r2SCAN+U run on SrZnNi(PO4)2 [P-1] finished: d ln μ/d ln V of the magnetic moment μ = 0.00, bulk modulus = 87.9 GPa
r2SCAN + SOC run on CsHF3 [P21/c] finished: valence-band spin-splitting energy = 0.00 meV, k-linear spin-splitting coefficient of the valence band = 0.00 eV Å, CB spin splitting = 0.00 meV, spin-splitting strength α in the conduction band = 0.00 eV Å
r2SCAN meta-GGA run on YCo4Sn4Ge2 [I-42m] finished: worst-axis ρ0λ = 27.3 ×10⁻¹⁶ Ω m², spin polarisation of the current = 42 %
r2SCAN meta-GGA run on CuNiCr4Se8 [F-43m] finished: ωp = 1.38 eV, root-mean-square Fermi velocity = 1.80 ×10⁵ m/s, ρ·λ = 66.0 ×10⁻¹⁶ Ω m², spin polarisation of the current = -59 %
r2SCAN+U run on Zn3CoAl8O16 [P-4m2] finished: average Bader volume of Zn = 10.1 Å^3, average Bader volume of Co = 10.6 Å^3, average Bader volume of Al = 3.2 Å^3, average Bader volume of O = 12.4 Å^3
r2SCAN+rVV10 run on Sr2AgAs [Fm-3m] finished: Sr–Ag nearest-neighbor distance = 3.29 Å, Sr–As nearest-neighbor distance = 3.29 Å
r2SCAN meta-GGA run on Mg2Zn3Ga2 [C2/m] finished: E_f = -0.06 eV atom⁻¹
r2SCAN meta-GGA run on Ca2Pd6P [R-3m] finished: Vzz(Ca) = 0.20 ×10²¹ V/m², asymmetry parameter of the electric field gradient at Ca = 0.00, size of the Ca NMR quadrupolar coupling CQ = 0.199 MHz, highest ν_NQR(Ca) = 0.043 MHz, Vzz(P) = -1.94 ×10²¹ V/m², asymmetry parameter of the electric field gradient at P = 0.00
r2SCAN+rVV10 run on C14H14N4O3S [P21] finished: H–N nearest-neighbor distance = 1.02 Å, C–H nearest-neighbor distance = 1.07 Å, C–O nearest-neighbor distance = 1.23 Å, C–N nearest-neighbor distance = 1.33 Å, minimum C–C interatomic distance = 1.37 Å, C–S nearest-neighbor distance = 1.68 Å
r2SCAN meta-GGA run on Cr3Co13 [Amm2] finished: net magnetic moment μ = 1.21 μB per atom
r2SCAN meta-GGA run on Pt2NiGa [P4/mmm] finished: theoretical band gap with SOC = 0.00 eV
r2SCAN shifted to the HSE06 gap run on Na2LiGaP2 [Ibam] finished: theoretical onset–gap separation (E_onset − E_gap) = 0.92 eV, direct absorption edge (α = 10 μm⁻¹) = 2.93 eV, α_direct at λ = 589 nm = 0.12 per μm, ideal solar cell efficiency for a 0.5 μm thick absorber with direct absorption only = 8.5 %
r2SCAN meta-GGA run on Ta2WSi6 [C222] finished: mean Bader effective charge QB of Ta = 0.94 e, mean Bader effective charge QB of W = 0.21 e, mean Bader effective charge QB of Si = -0.35 e
r2SCAN meta-GGA run on antiperovskite Ca3SnO [Pm-3m] finished: me* = 0.08 m0
r2SCAN meta-GGA run on Lu2MgGe2 [P4/mbm] finished: bulk modulus = 84 GPa
r2SCAN meta-GGA run on HfZr2TaN [P4/mmm] finished: colour parameter L* = 79, CIELAB red-green coordinate a* = 0.00, colour coordinate b* = 5, colour coordinate C* (CIELAB) = 5